DFT results

Within PBEsol on HSE06 geometries, Ti on Hf's site next to Zr on Hf's site in monoclinic HfO2 (P21/c) (charge +1, spin 1/2, about C1 symmetry, nucleus: O with 3 Hf at 2.15 to 2.24 Å and 1 Ti at 2.24 Å, 2.83 Å from the atom with the most spin) is found to have an isotropic ¹⁷O hyperfine coupling a of -0.61 MHz, an axial ¹⁷O hyperfine coupling b (A∥ = a + 2b) of -2.53 MHz, a quadrupole coupling eQVzz/h of ¹⁷O of -1.48 MHz and a net spin on the atom (in its Voronoi cell) of 0.014 electrons.